A Zn atom (bonded to 4 O at 1.88 to 2.17 Å) in amorphous gallium zinc oxide with an atomic Ga:Zn ratio of 1:2 (melt-quench model no. 2, without defects) was studied in LAK on r²SCAN geometries (remark: such values missed their lab check; a learned potential made the glass), where its quadrupole coupling C_Q of ⁶⁷Zn equals 27.2 MHz.

Within RPBE ΔSCF on r²SCAN+rVV10 geometries, a C atom (in C6H5S; bonded to H and 2 C, and to Ru of the surface; C-C 1.43 to 1.44 Å, C-surface Ru 2.55 Å; one of 2 alike) of reacted PhSH (split into C6H5S (on Ru) and H (on Ru)) on clean Ru(0001) (coverage = 0.99/nm2) (remark: its lab check passed, but had no case like this; other products may be lower) is found to have a core-level C 1s binding energy (from the Fermi level, calibrated to one measured line) of 284.48 eV.

Within DFT-HSE06, an N vacancy near the interface of Si3N4 on the polar faces of GaN (1.5 Å into the amorphous Si3N4 from interface 1, the Ga face, (0001), of GaN against Si3N4, at a site bonded to 1 Ga + 2 Si) (remark: one site in one model; a metastable level; the defect moves or rebonds away from this site; this method missed its lab check) is found to have a transition level above valence band of GaN (+1/0) of 2.58 eV, a transition level below conduction band of GaN (+1/0) of 0.63 eV, a transition level above valence band of amorphous Si3N4 (+1/0) of 2.09 eV, a transition level below conduction band of amorphous Si3N4 (+1/0) of 2.35 eV, a transition level above valence band of GaN (0/-1) of 2.03 eV and a transition level below conduction band of GaN (0/-1) of 1.18 eV.

Within scalar-relativistic MP2, a system of two uncharged Na atoms in free space (lowest potential curve found, separated-atom asymptote set to zero) (remark: not checked against measurements) is found to have an interaction energy (0.1 Å apart) of 9155.7 eV, an interaction energy (0.125 Å apart) of 6430.4 eV, an interaction energy (0.15 Å apart) of 4757.6 eV, an interaction energy (0.2 Å apart) of 2875.6 eV, an interaction energy (0.25 Å apart) of 1857.6 eV and an interaction energy (0.3 Å apart) of 1236.3 eV.